- (141) Na2MgTe2 surface [Ibam, No. 72]: r²SCAN (remark: perhaps lowered by a distortion) surface energy 0.30 J/m²